Simulation summary

When Va(Fe)⁰ in V₂WFe (space group No. 225) (32-atom simulation cell, with respect to the elemental phases) is calculated with r2SCAN meta-GGA, the defect formation energy is 2.99 eV.
We ran r2SCAN meta-GGA on Arᵢ⁰ in Sr₂CaCu₂ (space group No. 127) (30-atom simulation cell, with respect to the elemental phases) and found that its defect formation energy is 2.61 eV.
When Rh(Zn)⁰ in BaRh₂Zn (space group No. 160) (32-atom simulation cell, with respect to the elemental phases) is calculated with GGA-PBEsol, the defect formation energy is 0.92 eV.
When Va(Sr)⁰ (6-fold site) in Sr₃VSi₂O₈ (space group No. 164) (42-atom simulation cell, with respect to the elemental phases) is calculated with r2SCAN+D3(BJ) (remark: doubtful: it includes the strain energy of another functional's geometry), the defect formation energy is 4.58 eV.
We ran PET-OMAD-S (machine-learned potential) on a neutral Mg-on-Ag antisite (next to 6 Ag and 6 Ga) in MgAg5Ga6 (space group C2/m) (36-atom cell, from the pure elements) and found that its defect formation energy is -0.33 eV.
When a neutral Si vacancy in Ti8PdSi2Sb4 (space group C2) (30-atom cell, from the pure elements) is calculated with HSE06 hybrid DFT (remark: doubtful: it includes the strain energy of another functional's geometry), the defect formation energy is 4.38 eV.
We ran HSE06 hybrid DFT on Pdᵢ⁰ in Pd₃Sb₂ (space group No. 72) (supercell of 30 atoms, under palladium-rich conditions) (remark: doubtful: it includes the strain energy of another functional's geometry) and found that its defect formation energy is 0.04 eV.
We ran HSE06 hybrid DFT on v(Sn)⁰ (3-fold site) in KNaSn₂Cl₆ (space group No. 146) (30-atom simulation cell, with respect to the elemental phases) and found that its defect formation energy is 1.34 eV.